Computed values

r²SCAN gives orthorhombic ZnAl14Si [Amm2] a N(EF) of 0.37 per eV per atom.
r²SCAN gives tetragonal CaMg4Cu2 [P4_2/mnm] a N(EF) of 0.39 per eV per atom.
r²SCAN gives rhombohedral Y16Mg3Ir4Al [R3m] a N(EF) of 0.84 per eV per atom.
r²SCAN predicts that cubic NiRuZnSn [F-43m] has a N(EF) of 0.46 per eV per atom.